Computed values

According to LAK on r2SCAN geometries, an O atom (bonded to 1 In, 1 Ga and 2 Zn; 3.91 Å from the defect) at interstitial H (charge -1; as H on metal; nearest metals Ga at 1.6 Å, Ga at 2.6 Å, In at 2.7 Å, Zn at 2.9 Å and Ga at 3.0 Å) in amorphous InGaZnO4 (remark: such values missed their lab check; a learned potential made the glass; usually not the lowest form at this charge) has a ¹⁷O NMR quadrupolar coupling parameter C_Q of -2.14 MHz.